{"compound": "Na4NiOF4", "space_group": "P4/nmm", "method": "DFT (r2SCAN)", "total magnetic moment per atom [μB per atom]": 0.00}
{"compound": "ReIr", "space_group": "P4/mmm", "method": "DFT (r2SCAN)", "total magnetic moment per atom [μB per atom]": 0.00}
{"compound": "double perovskite Ca2ScTaO6", "method": "DFT (r2SCAN)", "K0 [GPa]": 169}
{"compound": "RbKNaTe3", "space_group": "Amm2", "method": "hybrid DFT (HSE06)", "calculated band gap [eV]": 0.79}
{"compound": "Ca7Fe2O9", "space_group": "Imm2", "method": "r2SCAN+U", "largest atomic magnetic moment [μ_B]": 3.31, "saturation magnetization [T]": 0.00, "ferromagnetic stabilization energy relative to the lowest competing magnetic order [meV per magnetic atom]": -56}
{"compound": "Li2Cu2TeO6", "space_group": "C2/m", "method": "DFT (r2SCAN)", "V/N [Å³/atom]": 10.7}
{"compound": "BaSr3FeO5", "space_group": "Cmcm", "method": "r2SCAN+U", "V/N [Å³/atom]": 17.3}
{"compound": "CsCrBr3", "space_group": "C2/c", "method": "r2SCAN+rVV10", "total magnetic moment per atom [μB per atom]": 0.00}